Simulation summary

| Compound | Space group | Case | Method | Remark | Result | experimental value |
|---|---|---|---|---|---|---|
| strontium yttrium oxide (SrY<sub>2</sub>O<sub>4</sub>) | Cmcm, orthorhombic | - | r2SCAN | - | ΔE<sub>f</sub> -3.59 eV per atom | - |
| PbCuVO4(OH) | Pnma | - | r2SCAN | has imaginary modes; without LO-TO splitting | highest Γ-point phonon frequency 3320 cm^-1 | - |
| AuGaO<sub>2</sub> | R-3m, rhombohedral | hole transport | HSE06 + spin-orbit coupling | - | largest ratio of power factor to scattering time at 300 K 25 ×10¹⁰ W/(m K² s); largest ratio of power factor to scattering time at 600 K 75 ×10¹⁰ W/(m K² s); largest ratio of power factor to scattering time at 900 K 120 ×10¹⁰ W/(m K² s) | - |
| YMnO3 | P63cm | - | r2SCAN+U and HSE06 | - | clamped-ion dielectric permittivity ε(∞) 4.49; lattice contribution to the static dielectric constant 13.5; n 2.12; refractive index anisotropy (Δn) 0.088; sub-gap reflectivity R 0.129; electronic dipole polarizability 7.99 Å³ per formula unit | refractive index 4 (hexagonal, far infrared, 15 to 50 cm-1, far-infrared transmission) |